Calculated properties

At the r²SCAN+rVV10 level, V₂Be₂CN₂ [R3̄m, #166] shows a heat of formation of -0.95 eV per atom.

At the r2SCAN meta-GGA level, GdRh₃Se [Pm3̄m, #221] shows a heat of formation of -0.24 eV per atom.

According to r2SCAN meta-GGA, Ta2V3P [P63/mmc] has a volume of 14.3 A^3/atom.

According to r2SCAN meta-GGA, RbNa₂BO₃ [Pmmn, #59] has a heat of formation of -2.06 eV per atom.

According to HSE06 hybrid DFT, Zn2WTe2Cl4 [R3m] has a calculated Eg (direct) of 1.49 eV.

At the DFT (PBEsol) level, Ti₂Zn [P6₃/mmc, #194] (remark: the magnetic order is undecided) shows a total magnetic moment per atom of 0.00 μB per atom.

According to r2SCAN meta-GGA, SnGe2O6 [P42/mnm] has a heat of formation of -1.80 eV per atom.

At the r2SCAN meta-GGA level, ZnCo2S4 [C2/m] shows a volumetric mass density of 4.71 g/cm³ and an E_coh of 3.74 eV per atom.